Task: estimate the LAK result for neutral interstitial tin (Sn_i) in hexagonal intermetallic Pt2CdSn (space group P-6m2) (32-atom cell, from the pure elements) (remark: doubtful: it includes the strain energy of another functional's geometry).
Answer: defect formation energy 1.2 eV

Task: estimate the PET-OMat-S (machine-learned potential) result for orthorhombic intermetallic Co2Cu2Al(110) surface (space group Imm2) (6.2 Å film).
Answer: surface energy γ 1.5 J/m2